Computed values

## NbP2S8 in P-4n2
DFT-r2SCAN results
4d-projected electron count per Nb site in the occupied bands: 4.0
occupied Nb 4d band center relative to the valence band maximum: -3.03 eV
3p-projected electron count per P site in the occupied bands: 2.8
3p-projected electron count per S site in the occupied bands: 4.4
occupied S 3p band center relative to the valence band maximum: -3.44 eV

## tetragonal AgCu2SnTe4 in #121, Mössbauer hyperfine parameters of 119Sn
r2SCAN+rVV10 results
isomeric shift of Sn referred to CaSnO3 or SnO2: 2.08 mm/s
Sn Mössbauer ΔE_Q: 0.13 mm/s
main component V_zz of the EFG tensor at Sn: -1.59 ×10²¹ V/m²
η of the EFG at Sn: 0.00